r²SCAN gives H at the Σ7(321)[-111] symmetric tilt GB in fcc Cu (solute coverage 1.05 atoms/nm²) (remark: this method missed its lab check) an energy change on moving the solute from its most stable bulk Cu site to the most stable segregation site (negative if bound) of -0.16 eV.